With r2SCAN+rVV10, we obtain for AcBiBr (space group #63) a density of 7.96 g/cm³, an energy above competing phases of 77 meV/atom, a cohesive energy of 4.18 eV/atom and a states at Fermi level of 0.09 per eV per atom.
Calculations on NaTl2 (space group #191) with r²SCAN yield a density of 8.43 g/cm³, a cohesive energy of 1.85 eV/atom and a states at Fermi level of 0.493 per eV per atom.
With r²SCAN, we obtain for CdLi2Pd (space group #225) a density of 6.47 g/cm³, an energy above competing phases of 36 meV/atom, a cohesive energy of 2.44 eV/atom and a states at Fermi level of 0.31 per eV per atom.
Calculations on CuHfSi2 (space group #129) with r²SCAN yield a density of 8.22 g/cm³, an energy above competing phases of 8 meV/atom, a cohesive energy of 5.37 eV/atom and a states at Fermi level of 0.34 per eV per atom.
Calculations on Mg2WTe2Cl4 (space group P3m1) with r2SCAN+rVV10 yield a density of 4.93 g/cm³, an energy above competing phases of 19 meV/atom and a cohesive energy of 3.98 eV/atom.
With r2SCAN+rVV10, we obtain for CsMo3S3 (space group #176) a density of 5.24 g/cm³, an energy above competing phases of -64 meV/atom and a cohesive energy of 4.97 eV/atom.
With PBE, we obtain for NbNi2Si2 (space group I4/mmm) a density of 6.78 g/cm³, an energy above competing phases of 56 meV/atom, a cohesive energy of 5.71 eV/atom and a states at Fermi level of 0.57 per eV per atom.
Calculations on BiCrMnTe4 (space group #160) with r2SCAN+rVV10 yield a density of 6.96 g/cm³, an energy above competing phases of 52 meV/atom, a cohesive energy of 3.19 eV/atom and a states at Fermi level of 0.11 per eV per atom.
With PBE, we obtain for KLiSn4Te5 (space group #82) a density of 5.30 g/cm³, an energy above competing phases of 45 meV/atom and a cohesive energy of 2.94 eV/atom.
Calculations on Bi2Sb2Se3Si2 (space group #164) with r2SCAN+D4 yield a density of 6.11 g/cm³.
With r2SCAN+rVV10, we obtain for GeN2Te2Th2 (space group #166) a density of 8.43 g/cm³, an energy above competing phases of 98 meV/atom and a cohesive energy of 5.91 eV/atom.
With r²SCAN, we obtain for LaRu2P2 (space group I4/mmm) a density of 7.48 g/cm³ and a states at Fermi level of 0.55 per eV per atom.
With r²SCAN, we obtain for O4S2Zn2 (space group #9) a density of 3.61 g/cm³ and a cohesive energy of 3.89 eV/atom.
Calculations on KLiTe (space group #129) with r²SCAN yield a density of 3.20 g/cm³, an energy above competing phases of -57 meV/atom and a cohesive energy of 2.83 eV/atom.
With PBE, we obtain for MgNi2Sn (space group #225) a density of 7.33 g/cm³, an energy above competing phases of -29 meV/atom, a cohesive energy of 3.81 eV/atom and a states at Fermi level of 0.51 per eV per atom.
Calculations on C2O10SY2 (space group #5) with r²SCAN yield a density of 3.13 g/cm³, an energy above competing phases of 45 meV/atom and a cohesive energy of 6.00 eV/atom.
Calculations on C2InSTi4 (space group #187) with r²SCAN yield a density of 5.45 g/cm³, an energy above competing phases of -1 meV/atom and a states at Fermi level of 0.27 per eV per atom.
Calculations on CaGeMg (space group #62) with r2SCAN+rVV10 yield a density of 3.31 g/cm³, an energy above competing phases of -94 meV/atom and a cohesive energy of 3.37 eV/atom.
Calculations on MoO6W (space group #146) with r2SCAN+rVV10 yield a density of 6.07 g/cm³, an energy above competing phases of 20 meV/atom and a cohesive energy of 6.13 eV/atom.
With r²SCAN, we obtain for CaBe5 (space group P6/mmm) a density of 1.99 g/cm³, an energy above competing phases of 200 meV/atom, a cohesive energy of 3.41 eV/atom and a states at Fermi level of 0.33 per eV per atom.
As measured, BaGe2 (Pnma) has a density of 5.14 g/cm³ (orthorhombic BaSi2 type). Calculations on BaGe2 (space group Pnma) with r2SCAN+rVV10 yield a density of 5.22 g/cm³, an energy above competing phases of -48 meV/atom and a cohesive energy of 4.09 eV/atom.
Calculations on CaCl3I (space group #8) with r2SCAN+rVV10 yield a density of 2.95 g/cm³, an energy above competing phases of 86 meV/atom and a cohesive energy of 3.22 eV/atom.
Calculations on nitryl chloride (space group #59) with optB86b-vdW yield a density of 1.82 g/cm³ and an energy above competing phases of 39 meV/atom.
When TaS2 (P-3m1) is measured, the density is 7.16 g/cm³ (1s, x-ray). When TaS2 (phase not stated) is measured, the cohesive energy is 5.87 eV per atom. With r2SCAN+rVV10, we obtain for 1T-tantalum disulphide a density of 6.97 g/cm³, an energy above competing phases of 28 meV/atom, a cohesive energy of 6.02 eV/atom and a states at Fermi level of 0.49 per eV per atom.